With AM05+SOC, we obtain for YLa3O (Pm-3m) (at 1.5 GPa) a calculated band gap of 0.00 eV.

With r²SCAN+SOC, we obtain for Mo2NbZrGe2 (P4mm) a calculated band gap of 0.00 eV.

Calculations on AgCoLaSi2 (F222) with DFT (PBEsol) yield a calculated band gap of 0.00 eV.

With DFT (r2SCAN), we obtain for TaCs3O2S2 (Imm2) a calculated band gap of 3.52 eV.

Calculations on ZrCdRb2O4 (I-4) with AK13 yield a calculated band gap of 4.92 eV.

Calculations on In2Ga5P3Bi4 (R3m) with HISS yield a calculated band gap of 0.00 eV.

Calculations on AuNa4I2Cl (P2/m) with hybrid DFT (HSE06) yield a calculated band gap of 2.96 eV.

With hybrid DFT (HSE06), we obtain for Ca3NP (P63/mmc) a calculated band gap of 1.39 eV.

With optB86b-vdW, we obtain for Pt2Ir2Pb4C3N (Fmmm) a calculated band gap of 0.00 eV.

With M08-SO, we obtain for WO3 (Pbcn) a calculated band gap of 5.83 eV. When WO3 (P21/c) is measured, the band gap is 2.7 eV.

With hybrid DFT (HSE06), we obtain for PbAlMn (I4mm) (remark: doubtful: it relaxed to a cell whose proportions differ from the given one's by over 8%) a calculated band gap of 0.00 eV.

Calculations on VN (I41md) with r²SCAN+rVV10 (remark: doubtful: the gap is so narrow that the bands may be crossed or inverted) yield a calculated band gap of 0.09 eV. Measurements on VN (NaCl type, Fm-3m) find a band gap of 0 eV (a metal, no gap).

With GW (G0W0 from HSE06), we obtain for MgCdHgSeTe2 (P1) a calculated band gap of 1.64 eV.

With TPSS, we obtain for BiAl2SbO8 (Immm) a calculated band gap of 0.68 eV.

Calculations on SnRaLiNaSe4 (I-4) (+3.6% uniaxial strain along [001]) with DD-PBE0 yield a calculated band gap of 3.26 eV.

With hybrid DFT (HSE06), we obtain for delafossite LaCuO2 (R-3m) (+2% uniaxial strain along [11-20]) a calculated band gap of 3.79 eV.